Pu2CrK3Te6 in C2/m, monoclinic | r2SCAN+rVV10 shifted to the HSE06 gap | n(0): 2.72 | high-frequency dielectric constant ε∞: 7.37 | refractive index at 589 nm: 2.72 | birefringence Δn at long wavelengths: 0.467 | Δn at 589 nm: 0.362 | direct optical absorption onset E_onset at 1 μm⁻¹: 1.06 eV
Rb3Ce(AsO4)2 in P-3m1 | r2SCAN+U shifted to the HSE06 gap | n(0): 1.66 | high-frequency dielectric constant ε∞: 2.74 | refractive index at 589 nm: 1.67 | birefringence Δn at long wavelengths: 0.017 | Δn at 589 nm: 0.017 | Abbe number: 57
Dy3Au3Sb4 in I-43d | r2SCAN shifted to the HSE06 gap (remark: 4f levels left out) | n(0): 4.59 | high-frequency dielectric constant ε∞: 21.1 | refractive index at 589 nm: 5.37 | direct optical absorption onset E_onset at 1 μm⁻¹: 1.26 eV | calculated energy difference ΔE (absorption onset minus band gap): 0.31 eV | direct optical absorption onset E_onset at 10 μm⁻¹: 1.62 eV
AlAgSiSe4 in I-4, tetragonal | r2SCAN+rVV10 shifted to the HSE06 gap | n(0): 2.45 | high-frequency dielectric constant ε∞: 6.01 | refractive index at 589 nm: 2.59 | birefringence Δn at long wavelengths: 0.058 | Δn at 589 nm: 0.057 | Abbe number: 13
BaCs2P2O6 in R-3m, rhombohedral | r2SCAN shifted to the HSE06 gap | n(0): 1.69 | high-frequency dielectric constant ε∞: 2.85 | refractive index at 589 nm: 1.71 | birefringence Δn at long wavelengths: 0.011 | Δn at 589 nm: 0.010 | Abbe number: 54
BiNa5Se4 in Immm, orthorhombic | r2SCAN+rVV10 shifted to the HSE06 gap | n(0): 2.47 | high-frequency dielectric constant ε∞: 6.12 | refractive index at 589 nm: 2.97 | birefringence Δn at long wavelengths: 0.093 | Δn at 589 nm: 0.347 | direct optical absorption onset E_onset at 1 μm⁻¹: 2.11 eV
BaMgSiSe4 in P21/m | r2SCAN+rVV10 shifted to the HSE06 gap | n(0): 2.37 | high-frequency dielectric constant ε∞: 5.62 | refractive index at 589 nm: 2.50 | birefringence Δn at long wavelengths: 0.070 | Δn at 589 nm: 0.068 | direct optical absorption onset E_onset at 1 μm⁻¹: 3.36 eV
C3H12B5NO10 in P-1 | r2SCAN+rVV10 shifted to the HSE06 gap | n(0): 1.53 | high-frequency dielectric constant ε∞: 2.35 | refractive index at 589 nm: 1.54 | birefringence Δn at long wavelengths: 0.037 | Δn at 589 nm: 0.038 | Abbe number: 83
Cu2Mn2Sr3Sb4 in P-3m1, trigonal | r2SCAN+rVV10 shifted to the HSE06 gap | n(0): 3.27 | high-frequency dielectric constant ε∞: 10.7 | refractive index at 589 nm: 4.30 | birefringence Δn at long wavelengths: 0.199 | Δn at 589 nm: 0.142 | direct optical absorption onset E_onset at 1 μm⁻¹: 1.58 eV
Ni2MnO5B in Pbam, orthorhombic | r2SCAN+U shifted to the HSE06 gap | n(0): 2.04 | high-frequency dielectric constant ε∞: 4.17 | refractive index at 589 nm: 2.12 | birefringence Δn at long wavelengths: 0.168 | Δn at 589 nm: 0.215 | direct optical absorption onset E_onset at 1 μm⁻¹: 2.75 eV
C3H10ClN3S in P-1 | r2SCAN+rVV10 shifted to the HSE06 gap | n(0): 1.73 | high-frequency dielectric constant ε∞: 2.98 | refractive index at 589 nm: 1.76 | birefringence Δn at long wavelengths: 0.287 | Δn at 589 nm: 0.318 | Abbe number: 36
Tl3B3S10 in P-1, triclinic | r2SCAN shifted to the HSE06 gap | n(0): 2.42 | high-frequency dielectric constant ε∞: 5.87 | refractive index at 589 nm: 2.58 | birefringence Δn at long wavelengths: 0.214 | Δn at 589 nm: 0.239 | Abbe number: 11
V3BiO9 in C222_1, orthorhombic | r2SCAN shifted to the HSE06 gap | n(0): 2.13 | high-frequency dielectric constant ε∞: 4.52 | refractive index at 589 nm: 2.21 | birefringence Δn at long wavelengths: 0.082 | Δn at 589 nm: 0.088 | Abbe number: 18
zirconium phosphate sulfate (Zr2(PO4)2(SO4)) in Cc, monoclinic | r2SCAN shifted to the HSE06 gap | n(0): 1.64 | high-frequency dielectric constant ε∞: 2.68 | refractive index at 589 nm: 1.66 | birefringence Δn at long wavelengths: 0.014 | Δn at 589 nm: 0.015 | Abbe number: 46
strontium diphosphate (Sr2P2O7) in Pnma, orthorhombic | r2SCAN shifted to the HSE06 gap | n(0): 1.60 | high-frequency dielectric constant ε∞: 2.56 | refractive index at 589 nm: 1.61 | birefringence Δn at long wavelengths: 0.002 | Δn at 589 nm: 0.002 | Abbe number: 80
Ca2BiF in P21/c | r2SCAN+rVV10 shifted to the HSE06 gap | n(0): 2.85 | high-frequency dielectric constant ε∞: 8.12 | refractive index at 589 nm: 3.62 | birefringence Δn at long wavelengths: 0.100 | Δn at 589 nm: 0.425 | direct optical absorption onset E_onset at 1 μm⁻¹: 1.73 eV
Tl2CsIF2 in P2_1/m, monoclinic | r2SCAN+rVV10 shifted to the HSE06 gap | n(0): 2.01 | high-frequency dielectric constant ε∞: 4.04 | refractive index at 589 nm: 2.10 | birefringence Δn at long wavelengths: 0.105 | Δn at 589 nm: 0.137 | Abbe number: 15
RbAtCl4 in I4/mcm | r2SCAN+rVV10 shifted to the HSE06 gap | n(0): 1.91 | high-frequency dielectric constant ε∞: 3.66 | refractive index at 589 nm: 1.99 | birefringence Δn at long wavelengths: 0.214 | Δn at 589 nm: 0.251 | Abbe number: 15
Au3Rb2CsSb2 in R-3m, rhombohedral | r2SCAN+rVV10 shifted to the HSE06 gap | n(0): 2.94 | high-frequency dielectric constant ε∞: 8.63 | refractive index at 589 nm: 3.92 | birefringence Δn at long wavelengths: 0.035 | Δn at 589 nm: 0.011 | direct optical absorption onset E_onset at 1 μm⁻¹: 1.70 eV
RaPbI4 in C2/m | r2SCAN shifted to the HSE06 gap+SOC | n(0): 2.16 | high-frequency dielectric constant ε∞: 4.67 | refractive index at 589 nm: 2.33 | birefringence Δn at long wavelengths: 0.094 | Δn at 589 nm: 0.139 | Abbe number: 7.6
lithium iron(III) pyrophosphate (LiFeP2O7) in P2_1, monoclinic | r2SCAN+U shifted to the HSE06 gap | n(0): 1.69 | high-frequency dielectric constant ε∞: 2.85 | refractive index at 589 nm: 1.72 | birefringence Δn at long wavelengths: 0.037 | Δn at 589 nm: 0.044 | Abbe number: 27
perovskite gadolinium orthogallate | r2SCAN shifted to the HSE06 gap | n(0): 2.03 | high-frequency dielectric constant ε∞: 4.13 | refractive index at 589 nm: 2.06 | birefringence Δn at long wavelengths: 0.027 | Δn at 589 nm: 0.029 | Abbe number: 46
Cs2CeBi2S6 in C2/m | r2SCAN+rVV10 shifted to the HSE06 gap | n(0): 2.45 | high-frequency dielectric constant ε∞: 5.99 | refractive index at 589 nm: 2.67 | birefringence Δn at long wavelengths: 0.274 | Δn at 589 nm: 0.432 | direct optical absorption onset E_onset at 1 μm⁻¹: 2.41 eV
ReHg2Br8 in C2/m, monoclinic | r2SCAN+rVV10 shifted to the HSE06 gap | n(0): 2.26 | high-frequency dielectric constant ε∞: 5.10 | refractive index at 589 nm: 2.51 | birefringence Δn at long wavelengths: 0.145 | Δn at 589 nm: 0.261 | direct optical absorption onset E_onset at 1 μm⁻¹: 2.22 eV